Calculated properties

When δ-ZnCl2 (ε_[010] = -1.6%, uniaxial) is calculated with PBEsol, the strain energy per atom is 0.290 meV atom⁻¹ and the longitudinal stress in uniaxial tension (+) or compression (−) is -0.108 GPa.
When FeCu2AgF7 (space group C2/c) is calculated with PBE+U, the magnetic moment per atom is 0.00 μB/atom.
When Sn2AuCu2Ag (space group I4mm) (pressurized to 1.5 GPa) is calculated with PBE, the volume is 18.8 Å^3/atom.
When Sr3ZrTi2O9 (space group P4/mmm) (+1% biaxial strain in the (110) plane) is calculated with r2SCAN, the volume is 13.0 Å^3/atom.
When C15 Ir2Sr is calculated with LDA, the density of states N(E) averaged over approximately E_F ± 0.2 eV is 1.084 states/eV per atom.
We ran PBE+D3(BJ) on InAlPAs (space group Pmm2) (at 1 GPa) and found that its volume is 23.7 Å^3/atom.
We ran rVV10 on B2NP (space group P-3m1) (remark: without LO-TO splitting) and found that its ω_max(Γ) is 1166 cm-1.
We ran SCAN on ordered In0.75Ga0.25Te (space group Pm) (remark: doubtful: it includes the strain energy of another functional's geometry) and found that its ΔE_f is -0.40 eV/atom.